First-principles data

r2SCAN meta-GGA run on Sc3Ni2Ga3 (P-62m) finished: optical dielectric constant (real part, 633 nm) = -4.7, imaginary permittivity ε″ at 633 nm = 16
r2SCAN meta-GGA run on CoRhSi (P4/nmm) finished: optical dielectric constant (real part, 633 nm) = 5.7, imaginary permittivity ε″ at 633 nm = 18